{"formula": "alpha-CaF2", "case": "substitutional hafnium impurity at the calcium site (Hf_{Ca}), using elemental reference phases for the atomic chemical potentials", "xc": "rev-vdW-DF2 with HSE06 band edges", "remark": "not checked against measurements", "formation energy with Fermi level in mid gap [eV]": 0.17, "most stable charge with Fermi level in mid gap [e]": 2}
{"formula": "gas-phase reaction TiCp2(OtBu)2 → TiCp2(OH)(OtBu) + Me2C=CH2", "xc": "transition-state theory on PBE0-D3(BJ)", "remark": "not checked against measurements", "log10 of the high-pressure rate constant in s⁻¹ (200 °C)": -11.8, "log10 of the high-pressure rate constant in s⁻¹ (300 °C)": -7.3, "log10 of the high-pressure rate constant in s⁻¹ (400 °C)": -4.1}
{"formula": "tetragonal (P42/nmc) phase of ZrO2 doped with Nd on 6.25% of cation sites, with 1.56% of the O sites vacant for charge compensation", "case": "lattice-matched to the polar phase's (111) plane under 0% biaxial strain, own minimum-energy orientation, cation disorder from a single Zr30Nd2O63 SQS", "xc": "r2SCAN+rVV10", "remark": "not checked against measurements; the tetragonal cell is distorted, and is tetragonal only on average", "mean optical permittivity": 5.03}
{"formula": "a bilayer of α-In2Se3-type In2S3 (fourfold side down) on α-In2Se3-type In2S3 (fourfold side up) sliding from AcBbA BaAcB to AcBbA CbBaC stacking", "case": "sites lettered from the bottom, anions in capitals", "xc": "optB86b-vdW", "remark": "not checked against measurements; a layer's own planes slip at some shifts, so it may keep its form only by symmetry; sensitive to the choice of valence shells", "interlayer binding energy (in AcBbA CbBaC stacking) [meV/Å²]": 19.02, "peak interlayer shear stress (out of AcBbA CbBaC stacking) [MPa]": 372}
{"formula": "a-In–Ga–Zn–O with cation ratio In:Ga:Zn = 1:2:1", "case": "random atom, free of defects", "xc": "LAK ΔSCF on r2SCAN geometries", "remark": "not checked against measurements; a learned potential made the glass", "core-level O 1s binding-energy shift (relative to its element's mean in the defect-free film, highest of 32 sites) [eV]": 0.93, "scatter (1σ) of the core-level O 1s binding-energy shift (over 32 sites) [eV]": 0.44, "core-level O 1s binding-energy shift (relative to its element's mean in the defect-free film, mean over the 3 sites where it's bonded to 2 Ga and 1 Zn) [eV]": 0.04, "core-level O 1s binding-energy shift (relative to its element's mean in the defect-free film, mean over the 4 sites where it's bonded to 2 In and 1 Ga) [eV]": -0.30, "core-level O 1s binding-energy shift (relative to its element's mean in the defect-free film, mean over the 4 sites where it's bonded to 2 In, 1 Ga and 1 Zn) [eV]": -0.03, "core-level O 1s binding-energy shift (relative to its element's mean in the defect-free film, mean over the 5 sites where it's bonded to 1 In and 2 Ga) [eV]": 0.30}
{"formula": "elementary step TiNI3* + H* → TiNI2* + HI* on N/Ti-terminated TiN(100)", "xc": "RPBE//rev-vdW-DF2", "remark": "this method puts whole depositions too far uphill", "reaction energy (each species adsorbed separately) [eV]": 1.10}
{"formula": "perovskite modification of NdLuO3", "case": "space group Pnma, unstressed, pseudo-cubic axes ordered a ≤ b ≤ c, fixed-strain monodomain response at 0 K", "xc": "DFT-PBEsol", "static permittivity along a": 23.1, "static permittivity along b": 23.1, "static permittivity along c": 29.0}
{"formula": "aqueous cleavage of the Si-H bond of Si(SiH3)(CH3)(OH)-H (a cluster model of silicon with carbon) by OH⁻", "case": "with 3 extra explicit water molecules and 1 M etchant, via an associative route other than the lowest route identified", "xc": "PBE0-D3(BJ)/SMD//B3LYP-D4", "remark": "this method missed its lab check", "Gibbs energy barrier at 25 °C (largest rise from the reactants or any minimum reached first) [kJ/mol]": 58.5}
{"formula": "gas-phase reaction cyclo[CH(CH(CH3)2)CH2CH2CH(CH3)CH2CH2] → cyclo[CH(CH3)CH2CH2CHCH2CH2] + CH3CHCH3", "xc": "a collision-limit estimate on PBE0-D3(BJ) with Lindemann falloff", "remark": "not checked against measurements", "log10 of an upper bound on the rate constant in s⁻¹ (300 °C, in 100 Pa of N2)": -8.1}
{"formula": "the reaction SiH3SiH2* → SiH3* + SiH2* on Si-terminated NiSi2(111)", "xc": "r2SCAN+rVV10//rev-vdW-DF2", "remark": "the same calculation in rev-vdW-DF2 missed its lab check", "activation barrier from the adsorbed reactant [eV]": 0.72}
{"formula": "CO adsorbed on the bare (0001) facet of Ti", "case": "molecularly adsorbed at 0.84 per nm²", "xc": "r2SCAN+rVV10", "remark": "the slab's magnetism is unchecked; the slab's magnetism is probably much exaggerated", "shortest bond from adsorbate O to surface Ti [Å]": 2.07, "shortest bond from adsorbate C to surface Ti [Å]": 1.95, "largest change in C-O bond length on adsorption [Å]": 0.248}
{"formula": "gaseous PCl2(NHMe)", "case": "name: dichloro(methylamino)phosphine", "xc": "ωB97M-V//ωB97X-D3(BJ)", "remark": "not checked against measurements", "vertical ionization energy [eV]": 9.88, "adiabatic ionization energy [eV]": 8.86, "adiabatic electron affinity (the anion is in loosely held pieces) [eV]": 0.97, "anion vertical detachment energy (the anion is in loosely held pieces) [eV]": 3.62}
{"formula": "the reaction Mo(NH)F4* → MoNF4* + H* on Mo/N-terminated β-Mo2N(001)", "xc": "optB88-vdW//rev-vdW-DF2", "remark": "this method puts whole depositions too far uphill", "reaction energy (each species adsorbed separately) [eV]": 0.22}
{"formula": "the reaction SiH2OH* → SiHOH* + H* on Mo(110)", "xc": "harmonic transition-state theory on rev-vdW-DF2", "remark": "this method missed its lab check on barriers", "log10 of the forward rate constant in s⁻¹ (200 °C)": 12.9, "log10 of the forward rate constant in s⁻¹ (300 °C)": 13.0, "log10 of the forward rate constant in s⁻¹ (400 °C)": 13.1, "log10 of the backward rate constant in s⁻¹ (300 °C, per site at unit coverages)": 8.7}
{"formula": "CH3CH2CH2C* → CH3CH2CHC* + H* on Ir(111)", "xc": "r2SCAN+rVV10//rev-vdW-DF2", "remark": "the same calculation in rev-vdW-DF2 missed its lab check", "activation barrier from the adsorbed reactant [eV]": 0.64}
{"formula": "gaseous CuCl", "case": "name: copper monochloride", "xc": "ωB97M-V//ωB97X-D3(BJ)", "Cl 3p share of the orbital emptied by vertical ionization [%]": 73, "Cu 3d share of the orbital emptied by vertical ionization [%]": 26, "root-mean-square radius of the orbital emptied by vertical ionization [Å]": 1.4}
{"formula": "amorphous InGaZnO4 (cooled at 3 K/ps)", "case": "Zn atom (bonded to 4 O; 3.29 Å from the defect) at an O vacancy holding two H (charge +2; as one H on metal and a hydroxyl; the missing O was bonded to 2 In, 1 Ga and 1 Zn; nearest metals Ga at 1.9 Å, Zn at 2.1 Å, In at 2.3 Å, In at 2.5 Å and Zn at 3.3 Å)", "xc": "HSE06 on r2SCAN geometries", "remark": "such values missed their lab check; a learned potential made the glass", "quadrupole coupling C_Q of ⁶⁷Zn [MHz]": 19.3}
{"formula": "Pt(111) surface carrying 11.2 adsorbed oxygen atoms per nm², with no termination before adsorption", "case": "simulation cell with a 0.80 nm² cross-section parallel to the surface", "xc": "r2SCAN+rVV10", "remark": "a rebuilt layer, which a real surface needn't reach; r2SCAN+rVV10's magnetism here may be an artefact", "mean Bader charge before the modification (surface Pt bonded to 2 O of the added atoms) [e]": -0.05, "mean Bader charge after the modification (surface Pt bonded to 2 O of the added atoms) [e]": 0.54, "mean length of the intact back bonds to Pt before the modification (surface Pt bonded to 2 O of the added atoms) [Å]": 2.783, "mean length of the intact back bonds to Pt after the modification (surface Pt bonded to 2 O of the added atoms) [Å]": 2.860}
{"formula": "gas-phase dissociation GeF4(NHMe2) → GeF3(NHMe2) + F", "xc": "PBE0-D3(BJ)//ωB97X-D3(BJ)", "remark": "not checked against measurements", "bond dissociation energy at 0 K [eV]": 5.11}
{"formula": "reaction FSO3H(g) → HOSFO(g) + O(g)", "case": "parent molecule: fluorosulfonic acid", "xc": "ωB97M-V//ωB97X-D3(BJ)", "remark": "not checked against measurements", "bond dissociation energy at 0 K [eV]": 4.25}
{"formula": "bare (110)-oriented surface of rutile-structured SnO2", "case": "surface Sn atom (bonded to 5 O, and to Cl of the adsorbate; 1.3 Å below the adsorbate-free surface's top heavy atom) beside the adsorbed product of the step HfCl4 → HfCl3* + Cl*, coverage 0.78 × 10¹⁴ cm⁻²", "xc": "r2SCAN ΔSCF on r2SCAN+rVV10 geometries", "remark": "its lab check passed, but had no case like this; the product may have lower forms", "core-level Sn 3d5/2 binding-energy shift (relative to the substrate's own line) [eV]": 0.22, "initial-state part of the Sn 3d5/2 shift (relative to the substrate's own line) [eV]": 0.13, "final-state (screening) part of the Sn 3d5/2 shift (relative to the substrate's own line) [eV]": 0.09}
{"formula": "a-HfO2 slab with 6.7 surface OH per nm²", "case": "reaction SiMe3(NEt2) → SiMe3* + NEt2* (SiMe3(NEt2) = (diethylamino)trimethylsilane), cell footprint 1.19 nm²", "xc": "optB88-vdW//r2SCAN+rVV10", "remark": "not checked against measurements; a product has no bond to the surface, and might desorb; one patch of a glass that a learned potential made", "reaction energy (from the separated reactants to the adsorbed products) [eV]": -0.68}
{"formula": "the gas-phase ion-pair formation e⁻ + TaO(NH2)2 → TaO(NH2)⁺ + NH2⁻ + e⁻", "xc": "B2GP-PLYP-D3(BJ)//ωB97X-D3(BJ)", "remark": "not checked against measurements", "thermochemical threshold energy at 0 K [eV]": 11.08}
{"formula": "Al/Ir-terminated IrAl(110) with adsorbed Al(CH2CHCH2)(CH3)2", "xc": "detailed balance with unit sticking on rev-vdW-DF2", "remark": "this method missed its lab check on binding energies; some starts fell apart, so it may be short-lived", "log10 of the desorption rate constant in s⁻¹ (200 °C)": -9.4, "log10 of the desorption rate constant in s⁻¹ (300 °C)": -4.3, "log10 of the desorption rate constant in s⁻¹ (400 °C)": -0.7}
{"formula": "O at an interstitial site in amorphous In-Ga-Zn oxide (In:Ga:Zn = 4:2:3 at. ratio)", "case": "at a site where it rests at charge 0 as a peroxide ion, with O bonded to Ga at 1.96 Å, In at 2.19 Å, and O bonded to In at 2.09 Å, Zn at 2.19 Å, In at 2.64 Å, Fermi level at the conduction band minimum, against ½O2", "xc": "DD-PBE0", "remark": "a learned potential made the glass; not checked against measurements, and a related check on crystals missed; a single hole may be bound too weakly; one site in one model; includes a lasting rearrangement of the glass", "formation energy (charge -1) [eV]": -0.13}
{"formula": "PdZrGe", "sg": "Pnma", "case": "after r2SCAN structural relaxation, unit cell with b < a < c", "xc": "DFT (r2SCAN)", "remark": "its Fermi surface is small, so slight doping could change this greatly", "ballistic conductance per area (across the (001) plane) [×10¹⁵ S/m²]": 0.0363, "ballistic conductance per area (across the (100) plane) [×10¹⁵ S/m²]": 0.0349, "ballistic conductance per area (across the (010) plane) [×10¹⁵ S/m²]": 0.0506, "ballistic conductance per area (across the (110) plane) [×10¹⁵ S/m²]": 0.0484, "ballistic conductance per area (across the (101) plane) [×10¹⁵ S/m²]": 0.0361, "ballistic conductance per area (across the (011) plane) [×10¹⁵ S/m²]": 0.0479}
{"formula": "cubic AlAs", "case": "substitutional nitrogen impurity at the arsenic site (N_{As}), neutral charge state", "xc": "HSE06 (partly with r2SCAN force constants) + T-matrix and Boltzmann transport", "remark": "the same calculation in r2SCAN missed its lab check", "threshold defect concentration (lowering the lattice thermal conductivity at 300 K by 10%) [cm⁻³]": 5.7e+18, "threshold defect concentration (lowering the lattice thermal conductivity at 300 K by 50%) [cm⁻³]": 8.8e+19}
{"formula": "Ru(0001) surface with a (2×2) quarter-monolayer oxygen overlayer at hcp sites and 23.8 subsequently adsorbed fluorine atoms per nm²", "case": "simulation cell with a 1.01 nm² cross-section parallel to the surface", "xc": "r2SCAN+rVV10", "remark": "a rebuilt layer, which a real surface needn't reach", "mean Bader charge (added F bonded to 2 Ru, with at least one of those over 0.6 Å above it) [e]": -0.63, "mean F-Ru bond length (added F bonded to 2 Ru, with at least one of those over 0.6 Å above it) [Å]": 2.026}
{"formula": "3C-SiC", "sg": "F-43m", "case": "C vacancy, q = +2, defect density 1×10²⁰ cm⁻³, without phonon-carrier scattering", "xc": "HSE06 (partly with r2SCAN force constants) + T-matrix and Boltzmann transport", "remark": "the same calculation in r2SCAN missed its lab check on dopants that give free carriers; the defect's scattering is probably a little low; may not be converged in the phonon mesh; from a small supercell, whose images affect the defect strongly; a lower structure may have been missed; this charge state may not be the stable one", "lattice thermal conductivity at 200 K [W/(m K)]": 338, "lattice thermal conductivity at 400 K [W/(m K)]": 183, "lattice thermal conductivity at 600 K [W/(m K)]": 131}
{"formula": "PdLiH", "sg": "P4/mmm", "case": "r2SCAN-relaxed structure", "xc": "LAK", "mean Fermi velocity [×10⁵ m/s]": 10.3}
{"formula": "bare W(110)", "case": "reaction [C4H10O3P]H* + Mo(NtBu)2(NMe2)2 → [C4H10O3P]Mo(NtBu)2(NMe2)* + HNMe2 (Mo(NtBu)2(NMe2)2 = bis(tert-butylimido)bis(dimethylamido)molybdenum) at a full inhibitor layer of butylphosphonic acid (bound by BuPO3H2 → PC4H10O3* + ½ H2; 5.4 per nm²), 1.48 nm² cell, gas at 10 Pa", "xc": "transition-state theory on optB88-vdW//r2SCAN+rVV10", "remark": "not checked against measurements; from a constrained structure, not a true saddle; the final products' energy is unknown; with estimated vibrations", "log10 of the net rate per site in s⁻¹, ignoring competing reactions (150 °C)": -61.8, "log10 of the net rate per site in s⁻¹, ignoring competing reactions (250 °C)": -51.2, "log10 of the net rate per site in s⁻¹, ignoring competing reactions (350 °C)": -44.1}
{"formula": "InAs", "sg": "F-43m", "case": "glide on (111) with slip vector 1/2[1-10], shuffle-set slip", "xc": "DFT (r2SCAN)", "slip vector length [Å]": 4.320}